First-principles data

## Ag, -0.75% biaxial strain in the (001) plane
WC results
Fermi velocity averaged over the Fermi surface: 14.14 10⁵ m/s
unscreened plasma energy averaged over polarisation directions: 9.209 eV
unscreened plasma energy in the basal plane: 9.207 eV
bare c-axis plasma frequency ωp,c: 9.214 eV
orientationally averaged ρλ figure of merit: 8.356 10⁻¹⁶ Ω m²
resistivity–mean free path product in the basal plane: 8.375 10⁻¹⁶ Ω m²
measured: unstrained Ag (Fm-3m): plasma energy 9 eV, plasma energy 9.2 eV (Drude fit with constant interband permittivity), plasma energy 8.88 eV (Drude fit to reflectance)

## CsCl-type LiAg [Pm-3m]
LAK results
remark: doubtful
Fermi velocity averaged over the Fermi surface: 10.52 10⁵ m/s

## NbRu2Ti [No. 225]
GGA-PBEsol results
Fermi velocity averaged over the Fermi surface: 3.170 10⁵ m/s
modulus of rigidity (Hill average): 73.94 GPa
E_Hill: 201.6 GPa
c11: 324.7 GPa
c12: 206.4 GPa
c44: 85.83 GPa

## CuAl2 [No. 164]
rSCAN results
remark: doubtful
Fermi velocity averaged over the Fermi surface: 10.86 10⁵ m/s

## L12 TiPd3
PW91 results
Fermi velocity averaged over the Fermi surface: 2.427 10⁵ m/s

## PbSn2 [Fm-3m], on the lattice of PtSn2
GGA-PBEsol results
Fermi velocity averaged over the Fermi surface: 12.13 10⁵ m/s

## AuCu2In [No. 156], on the lattice of AuAg2In
r2SCAN meta-GGA results
remark: doubtful
Fermi velocity averaged over the Fermi surface: 9.538 10⁵ m/s

## D022 VAl3 [No. 139], +1% biaxial strain in the (001) plane
GGA-PBEsol results
Fermi velocity averaged over the Fermi surface: 2.129 10⁵ m/s
strain energy: 2.828 meV/atom
mean in-plane stress σ∥ (positive = tensile): 3.037 GPa